Calculated properties

At the PET-MAD-S 1.6 (machine-learned potential) level, the (101) surface plane of Sc4Zr5 (I4/mmm, No. 139) (8.1 Å thick film) shows a surface formation energy of 1.60 J m⁻².

At the DFT (PBEsol) level, the (001) surface plane of La2HfZrPt2 (Ibam, No. 72) (9.3 Å thick film) shows a surface formation energy of 1.38 J m⁻².

At the DFT (PBEsol) level, the (11-20) surface plane of Hf4GeC2P (P-6m2, No. 187) (8.3 Å thick film) shows a surface formation energy of 2.45 J m⁻².

At the DFT (r2SCAN) level, the (010) surface plane of SrW2O6 (C2/m, No. 12) (13.2 Å thick film) shows a surface formation energy of 1.01 J m⁻².

At the DFT (r2SCAN) level, the (010) surface plane of Au2GaTe3 (Cc, No. 9) (13.1 Å thick film) shows a surface formation energy of 0.30 J m⁻².

According to MS0, the (100) surface of In4GaAs5 (I-4) (14.2 Å film) (remark: doubtful: it includes the strain energy of another functional's geometry) has a surface formation energy of 0.83 J m⁻².

According to hybrid DFT (HSE06), the (010) surface plane of Sc2PtSn (P21/m, No. 11) (4.4 Å thick film) (remark: doubtful: it includes the strain energy of another functional's geometry) has a surface formation energy of 1.33 J m⁻².

According to PET-OMat-S (machine-learned potential), the (001) surface plane of YIrGa (Pnma, No. 62) (3.8 Å thick film) has a surface formation energy of 1.12 J m⁻².

At the DFT (PBEsol) level, the (110) surface plane of HfZr3N4 (P4/mmm, No. 123) (6.8 Å thick film) shows a surface formation energy of 1.61 J m⁻².

At the HISS level, the (0001) surface of Au3Al2 (R-3m) (10.3 Å film) (remark: doubtful: it includes the strain energy of another functional's geometry) shows a surface formation energy of 0.92 J m⁻².

According to DFT (PBEsol), the (010) surface plane of BaSnBi2 (Cmcm, No. 63) (12.3 Å thick film) has a surface formation energy of 0.49 J m⁻².

According to DFT (PBEsol), the (100) surface plane of YAgSe2 (P-421m, No. 113) (16.6 Å thick film) has a surface formation energy of 0.60 J m⁻².

According to SOGGA, the (11-20) surface plane of CaCu2Al (R-3m, No. 166) (12.6 Å thick film) (remark: doubtful: it includes the strain energy of another functional's geometry) has a surface formation energy of 1.37 J m⁻².

At the DFT (r2SCAN) level, the (001) surface of ScAu2Si (Cmcm) (10.4 Å film) shows a surface formation energy of 1.50 J m⁻².

At the MACE-MPA-0 (machine-learned potential) level, the (100) surface plane of HfTi2N (Cmmm, No. 65) (4.6 Å thick film) shows a surface formation energy of 1.58 J m⁻².

According to DFT (PBEsol), the (10-11) surface plane of SrOs2O6 (P-31m, No. 162) (10.2 Å thick film) has a surface formation energy of 0.82 J m⁻².

At the DFT (PBEsol) level, the (100) surface of MgZnO2 (P-4m2) (4.9 Å film) shows a surface formation energy of 1.26 J m⁻².

According to hybrid DFT (HSE06), the (001) surface plane of AuAgSn2 (P21/m, No. 11) (21.1 Å thick film) (remark: doubtful: it includes the strain energy of another functional's geometry) has a surface formation energy of 0.43 J m⁻².

According to rigid-ion Morse (force field), the (010) surface of ZrO2 (C2/m) (11.8 Å film) has a surface formation energy of 2.39 J m⁻². Experimentally, ZrO2 (monoclinic, P21/c) has a mean surface energy of 2.9 J/m² (surface enthalpy, hydrated surface, averaged over facets, calorimetry on nanoparticles).

At the HISS level, the (100) surface plane of Cd5SeTe4 (Imm2, No. 44) (9.1 Å thick film) (remark: doubtful: it includes the strain energy of another functional's geometry) shows a surface formation energy of 0.27 J m⁻².

According to DFT (PBEsol), the (001) surface of RbSmC2O6 (C2/c) (10.0 Å film) has a surface formation energy of 0.31 J m⁻².

According to DFT (PBEsol), the (11-20) surface plane of PdNiF2 (R-3m, No. 166) (8.6 Å thick film) has a surface formation energy of 0.60 J m⁻².

At the DFT (PBEsol) level, the (100) surface of MgAgCu2 (I-4m2) (9.6 Å film) shows a surface formation energy of 1.32 J m⁻².

At the PET-OMat-S (machine-learned potential) level, the (001) surface plane of Cr4Ni (Fmmm, No. 69) (9.9 Å thick film) shows a surface formation energy of 3.19 J m⁻².

At the hybrid DFT (HSE06) level, the (10-10) surface of Ti3Nb3Ge2Si (P-62m) (5.9 Å film) (remark: doubtful: it includes the strain energy of another functional's geometry) shows a surface formation energy of 2.52 J m⁻².

At the hybrid DFT (HSE06) level, the (10-10) surface of MgSc4PtCu2 (R-3m) (4.0 Å film) (remark: doubtful: it includes the strain energy of another functional's geometry) shows a surface formation energy of 1.39 J m⁻².

At the r2SCAN+SOC level, the (001) surface plane of TaRh2 (Cmcm, No. 63) (3.9 Å thick film) (remark: doubtful: it includes the strain energy of another functional's geometry) shows a surface formation energy of 2.68 J m⁻².

At the PET-MAD-S 1.6 (machine-learned potential) level, the (10-10) surface of TaW6 (R-3) (3.4 Å film) shows a surface formation energy of 3.53 J m⁻².

At the MACE-MPA-0 (machine-learned potential) level, the (110) surface plane of TiTaW2 (F-43m, No. 216) (4.5 Å thick film) shows a surface formation energy of 2.39 J m⁻².

At the HSEsol level, the (010) surface of Zr4BTe4 (C2/m) (5.6 Å film) (remark: doubtful: it includes the strain energy of another functional's geometry) shows a surface formation energy of 1.17 J m⁻².

At the DFT (LDA) level, the (100) surface of InAlAsSb (Pmn21) (6.5 Å film) (remark: doubtful: it includes the strain energy of another functional's geometry) shows a surface formation energy of 0.63 J m⁻².

At the DFT (r2SCAN) level, the (11-20) surface plane of Pt2AuCu (P63/mmc, No. 194) (4.1 Å thick film) shows a surface formation energy of 1.85 J m⁻².